Calculated properties

1. amorphous InGaZnO4 with a surface OH density of 6.9 nm⁻², band of the O-H stretch of hydrogen-bonded OH bonded to Al and In (one mode per cell) at the reacting site after the step O-AlCl2* + H2O → O-AlCl(OH)* + HCl (earlier: AlCl3 monomer binds at O-H and loses Cl as HCl), supercell cross-section 1.2 nm²: r2SCAN+rVV10 (remark: one small patch, and a learned potential made the glass; the product may have lower forms) average interatomic distance in the bonds that stretch 0.987 Å, H···O hydrogen bond distance 1.77 Å
2. (101) surface of α-cristobalite SiO2 with 4.9 Q³ silanols/nm², band of the O-H stretch of weakly hydrogen-bonded OH bonded to Si (one mode per cell) at the reacting site before the step O-Hf(C5H5)(NMe2)(OH)* + H2O → O-Hf(C5H5)(OH)2* + HNMe2 (earlier: HfCp(NMe2)3 binds at O-H and loses NMe2 as HNMe2, then H2O replaces the grafted group's NMe2 with OH, releasing HNMe2), supercell cross-section 1.6 nm²: DFT (PBEsol) average interatomic distance in the bonds that stretch 0.982 Å
3. clean Ir(111) surface, band of the antisymmetric C-H stretch of CH3 bonded to Si (4 modes per cell) at the reacting site after the step SiMe3* → SiMe2* + Me* (earlier: SiMe3(NMe2) dissociates at its bond to NMe2), supercell cross-section 1.0 nm²: r2SCAN+rVV10 (remark: the product may have lower forms) average interatomic distance in the bonds that stretch 1.096 Å, longitudinal Cartesian force constant between the bonded atoms 29.5 eV/Å²
4. Si(100)-(2×1)-H phase with all dimers doubly occupied as H–Si–Si–H, band of the Mo-Si stretch of Si bonded to Mo and three Si (mixed with the motion of the slab's own bonds; one mode per cell) at the reacting site after the step Si-H* + Mo(NtBu)2(NMe2)2 → Si-Mo(NtBu)2(NMe2)* + HNMe2, supercell cross-section 1.2 nm²: r2SCAN+rVV10 (remark: the product may have lower forms) average interatomic distance in the bonds that stretch 2.615 Å, longitudinal Cartesian force constant between the bonded atoms 6.7 eV/Å², proportion of the band due to the named motion 23 %
5. clean Ru(0001) surface, band of the antisymmetric C-H stretch of CH3 bonded to three Ru (2 modes per cell) at the reacting site after the step InMe3 → InMe2* + Me*, supercell cross-section 1.0 nm²: DFT (PBEsol) (remark: the product may have lower forms) average interatomic distance in the bonds that stretch 1.133 Å
6. clean Mo(110) surface, band of the antisymmetric C-H stretch of CH3 bonded to C (4 modes per cell) at the reacting site after the step Ru(dmbd)(CO)3 → Ru(dmbd)(CO)2* + CO* (dmbd = 2,3-dimethylbutadiene), supercell cross-section 1.1 nm²: r2SCAN+rVV10 (remark: the product may have lower forms) average interatomic distance in the bonds that stretch 1.093 Å, longitudinal Cartesian force constant between the bonded atoms 29.8 eV/Å²
7. β-Si3N4(0001) with surface densities of 6.0 nm⁻² for NH2 and 6.0 nm⁻² for NH, band of the N-H stretch of weakly hydrogen-bonded NH bonded to two Si (one mode per cell) at the reacting site after the step N-H* + Ru(EtCp)(dmpd) → N-Ru(EtCp)* + Hdmpd (dmpd = 2,4-dimethylpentadienyl), supercell cross-section 1.5 nm²: DFT (PBEsol) (remark: the product may have lower forms) average interatomic distance in the bonds that stretch 1.037 Å
8. hydroxyl-covered monoclinic ZrO2(001) with 7.5 bridged OH groups per nm², band of the O-H stretch of hydrogen-bonded OH bonded to two Zr (3 modes per cell) at the reacting site before the step O-H* + MoO2Cl2 → O-MoO2Cl* + HCl, supercell cross-section 1.1 nm²: rev-vdW-DF2 average interatomic distance in the bonds that stretch 0.988 Å
9. bare Rh(111), band of the symmetric C-H stretch of CH3 bonded to Al and Rh (one mode per cell) at the reacting site before the step Cl* + AlMe2* → AlMe2Cl (earlier: AlMe2Cl monomer dissociates at its bond to Cl), 1.0 nm² cell: r2SCAN+rVV10 average interatomic distance in the bonds that stretch 1.098 Å, longitudinal Cartesian force constant between the bonded atoms 28.9 eV/Å²
10. Ge(100)-(2×1)-H phase with all dimers doubly occupied as H–Ge–Ge–H, band of the antisymmetric N-C stretch of CH3 bonded to N (3 modes per cell) at the reacting site after the step Ge-H* + Hf(NMe2)4 → Ge-Hf(NMe2)3* + HNMe2, supercell cross-section 1.3 nm²: r2SCAN+rVV10 (remark: the product may have lower forms) average interatomic distance in the bonds that stretch 1.447 Å, longitudinal Cartesian force constant between the bonded atoms 20.6 eV/Å²
11. amorphous HfO2 with a surface OH density of 6.7 nm⁻², band of the O-H stretch of OH bonded to two Hf (one mode per cell) at the reacting site before the step O-H* + SiMe3(NMe2) → O-SiMe3* + HNMe2, supercell cross-section 1.2 nm²: rev-vdW-DF2 (remark: one small patch, and a learned potential made the glass) average interatomic distance in the bonds that stretch 0.969 Å
12. OH-terminated α-Al2O3(0001) with 15.3 bridging OH nm⁻², band of the C-C stretch of CH bonded to two C and Ru (mixed with the bend of CH bonded to two C and Ru; C-C stretch of CH2 bonded to two C; the higher in wavenumber of 2 such; one mode per cell) at the reacting site after the step O-H* + Ru(EtCp)2 → O-Ru(EtCp)* + EtCpH, supercell cross-section 1.4 nm²: r2SCAN+rVV10 (remark: the product may have lower forms) average interatomic distance in the bonds that stretch 1.439 Å, longitudinal Cartesian force constant between the bonded atoms 26.4 eV/Å², proportion of the band due to the named motion 37 %
13. hydroxylated cubic bixbyite Y2O3(111) at a bridging OH coverage of 3.1 per nm², band of the antisymmetric C-H stretch of CH3 bonded to Si (6 modes per cell) at the reacting site after the step O-H* + SiMe3(NMe2) → O-SiMe3* + HNMe2, supercell cross-section 1.9 nm²: DFT (PBEsol) (remark: the product may have lower forms) average interatomic distance in the bonds that stretch 1.106 Å
14. otherwise clean Si0.25Ge0.75(001)-2×1, band of the Si-Cl stretch of Cl bonded to Si (one mode per cell) at the reacting site before the step Cl* + H* → HCl(g) (at neighbouring atoms of two dimers in one row (Si-Cl and Si-H)), supercell cross-section 2.5 nm²: r2SCAN+rVV10 average interatomic distance in the bonds that stretch 2.092 Å, longitudinal Cartesian force constant between the bonded atoms 12.6 eV/Å²
15. clean Al(111) surface, band of the antisymmetric Si-C stretch of CH3 bonded to Si (mixed with the rock of CH3 bonded to Si; 2 modes per cell) at the reacting site after the step SiMe3(NMe2) → SiMe3* + NMe2*, supercell cross-section 1.1 nm²: DFT (PBEsol) (remark: the product may have lower forms) average interatomic distance in the bonds that stretch 1.888 Å